{"compound": "substitutional S on the Si site near the Si(001) surface covered with SiO2", "system": "4.0 Å deep in Si, measured from interface 1", "method": "r²SCAN", "remark": "one site in one model; shallow levels aren't counted", "stable charge with the Fermi level at the VBM of Si [e]": 1, "stable charge with the Fermi level at the CBM of Si [e]": 0.00}